Co2Fe3Cr(PO4)6 (R3) by HSE06 hybrid DFT => calculated Eg^dir 0.89 eV
W5Al (Cmmm) by r2SCAN meta-GGA => formation energy per atom 0.04 eV per atom
InSbBr6 (C2) by r²SCAN+rVV10 shifted to the HSE06 gap => index of refraction at 589 nm almost perpendicular to the ab-plane 2.30, refractive index at 589 nm in a direction 5° from the a axis 2.35, index of refraction for b-polarized light (589 nm) 2.36
ErRh2Ge2 (I4/mmm) by r2SCAN meta-GGA => erbium 5d occupation number per atom 2.0, occupied Er 5d band center relative to the Fermi level -3.01 eV, rhodium 4d occupation number per atom 8.4, occupied Rh 4d band center relative to the Fermi level -3.20 eV, germanium 4s occupation number per atom 1.3, occupied Ge 4s band center relative to the Fermi level -9.81 eV
Ba4SnTeI2 (P2/m) by r²SCAN+rVV10 => volume per atom 45.2 Å^3/atom
Sr3LaFe2Ta2O12 (P1) by r²SCAN+U => rate of change of the band gap with pressure -15.0 meV/GPa, calculated bandgap volume deformation potential αV 2.41 eV, volume scaling exponent of the magnetic moment 0.01, bulk modulus 161 GPa
UAl2 (Fd-3m) by r2SCAN meta-GGA => DOS at the Fermi level 0.87 per eV per atom
Ca2ZnAs2 (Cmc2_1) by r2SCAN meta-GGA => effective mass of electrons along the crystallographic a axis 0.15 m0, electron effective mass me* along the c direction 0.85 m0, effective mass of electrons along the crystallographic b axis 1.3 m0
LiCr2PaO8 (I-4m2) by r²SCAN shifted to the HSE06 gap => calculated absorption threshold measured from the band-gap energy 0.21 eV, absorption threshold for vertical transitions at α = 10 μm⁻¹ 2.60 eV, direct contribution to the absorption coefficient at 589 nm 0.00 per μm, ideal solar cell efficiency η (thickness L = 0.5 μm, direct absorption) 10.7 %
Sr2NiZn3Ge4 (P-4m2) by r2SCAN meta-GGA => nickel 3d occupation number per atom 9.0, occupied Ni 3d band center relative to the Fermi level -1.54 eV, zinc 3d occupation number per atom 9.9, occupied Zn 3d band center relative to the Fermi level -7.71 eV, germanium 4s occupation number per atom 1.7, occupied Ge 4s band center relative to the Fermi level -8.54 eV
CoRhF6 (C2) by r²SCAN+U => ⟨μ_spin(Co)⟩ including induced moments 3 Bohr magnetons, ⟨μ_spin(Rh)⟩ including induced moments 1 Bohr magnetons
Sr3Cu2Ge4 (C2/m) by r2SCAN meta-GGA => bare conduction-electron plasma energy Ep 3.25 eV, unscreened plasma energy (minimum over polarisation directions) 1.77 eV, ħω of the lowest plasmon 12.65 eV, solar absorptance αs (opaque) 57 %, visible light transmittance of a 10 nm film 35 %, hyperbolic window width 0.00 eV
Ag3SbO4 (P4122) by r2SCAN meta-GGA => energy separation between the two highest valence bands 0.00 eV
La6CoRu (R-3) by r2SCAN meta-GGA => principal component of the electric field gradient at the lanthanum site -4.63 ×10²¹ V/m², asymmetry parameter of the electric field gradient at La 0.49, modulus of the lanthanum nuclear quadrupole coupling e²Qq/h 23.1 MHz, highest zero-field quadrupole resonance frequency of the La nuclei 4.82 MHz, principal component of the electric field gradient at the cobalt site -0.49 ×10²¹ V/m², asymmetry parameter of the electric field gradient at Co 0.00
Sr2YMn2GaO7 (Ima2) by r²SCAN+U => net magnetic moment μ 0.00 μ_B/atom
C9H4OF4 (P1) by r²SCAN+rVV10 => effective mass mn* for electrons 5° away from [111] 1.8 m0, effective mass mn* for electrons 12° away from [1−10] 6.2 m0, effective mass mn* for electrons 18° away from [11−1] 13 m0
Li2Ni3GaO8 (C2/m) by r²SCAN+U => ΔE_hull 13 meV atom⁻¹, D_calc 4.90 g/cm3
AcTiO3Cl (C2/m) by r²SCAN with spin–orbit coupling => hole-band spin splitting 0.00 meV, linear spin-splitting coefficient for holes 0.00 eV Å, spin splitting of the conduction band 0.00 meV, conduction-band spin-splitting coefficient α 0.00 eV Å
La4GeTe3 (I4/mmm) by r²SCAN+rVV10 => Re(ε) at 633 nm 4.7, imaginary permittivity ε″ at 633 nm 7.3
CsCd2VCl8 (P-1) by r²SCAN+U+rVV10 => electron effective mass along [1−10] 2.4 m0, electron effective mass along a direction 8° from [001] 27 m0
TiVCu (P4/nmm) by r2SCAN meta-GGA => calculated band gap Eg 0.00 eV
RaEuHfSnO6 (F-43m) by r2SCAN meta-GGA => local magnetic moment on Eu 6.90 Bohr magnetons
RbYSiO4 (P21/m) by r²SCAN with spin–orbit coupling => hole-band spin splitting 0.00 meV, linear spin-splitting coefficient for holes 0.00 eV Å, spin splitting of the conduction band 0.00 meV, conduction-band spin-splitting coefficient α 0.00 eV Å
Hf5Fe4Pt (P4/mmm) by r2SCAN meta-GGA => calculated band gap with SOC 0.00 eV
PaHBr2 (R3m) by r²SCAN+rVV10 => density of states at the Fermi level with spin-orbit coupling 0.05 per eV per atom
ZrRh5Zn2 (I4/mmm) by r2SCAN meta-GGA => intensity reflection coefficient at 450 nm 61 %, intensity reflection coefficient at 550 nm 65 %, intensity reflection coefficient at 633 nm 63 %, intensity reflection coefficient at 650 nm 62 %
K2CaPbF6 (P2_1/c) by r2SCAN meta-GGA => volume per atom 18.0 Å^3/atom
Sr2AuZnSn2 (P-6m2) by r2SCAN meta-GGA => colour parameter L* 77, a* -10, b* coordinate in CIELAB colour space 10, CIE 1976 a,b chroma 14
Ta2WRh9 (P4/mmm) by r2SCAN meta-GGA => average QTAIM atomic volume of Ta 12.2 Å³, average QTAIM atomic volume of W 13.1 Å³, average QTAIM atomic volume of Rh 14.9 Å³
TbBiI6 (C2) by r²SCAN+rVV10 => effective mass mn* for electrons 4° away from [101] 0.57 m0, effective mass of electrons along the crystallographic b axis 2.4 m0, effective mass mn* for electrons 3° away from [10−1] 3.0 m0
YCrOTe2 (C2/m) by r2SCAN meta-GGA => DOS at the Fermi level 0.23 per eV per atom
NaLi3TiS4 (P-43m) by r²SCAN shifted to the HSE06 gap => long-wavelength index of refraction 1.97, ε∞ 3.87, index of refraction at 589 nm 2.06, Abbe no. 15, absorption threshold for vertical transitions at α = 1 μm⁻¹ 4.08 eV, calculated absorption threshold measured from the band-gap energy 0.35 eV